First-principles data

At the DFT-r2SCAN level, Al2Cu2PdPtTi2 (space group #115) shows a crystallographic density Dx of 8.419 g/cm³, a ⟨dNN⟩ of 2.641 Å, an a-axis lattice constant of 4.310 Å, a c-axis lattice parameter of 6.140 Å and a mean bond length between the Pd site and its 8 nearest neighbours of 2.643 Å. At the DFT-PBEsol level, HgAu2SiS3Te (space group #8) (under biaxial strain of +2.25% in the (001) plane) shows a cell volume per atom of 23.7 A^3/atom.